## monoclinic ordered NiGe₀.₁₂₅Si₀.₈₇₅ (Cm, #8), Ag at the Ni position (site 4 of 6), 12.5% Ag
r²SCAN results
remark: doubtful
lattice constant b: 6.753 Å

## mohite (Cu₂SnS₃), (010)-oriented surface, 17.2 Å film
GGA-PBEsol results
remark: doubtful: the gap is so narrow that the bands may be crossed or inverted
calculated smallest direct gap: 0.065 eV

## rhombohedral GeSb₂Te₄ (R3m, #160)
LDA results
remark: doubtful: it includes the strain energy of another functional's geometry
formation energy: -0.10 eV per atom
observed: GeSb2Te4 (phase not stated): formation enthalpy = -92 kJ/mol

## orthorhombic CoAuGeSi(100) surface (Pmn2₁, #31), 3.6 Å film
GGA-PBEsol results
density of states within about 0.2 eV of the Fermi level: 0.724 states/eV per atom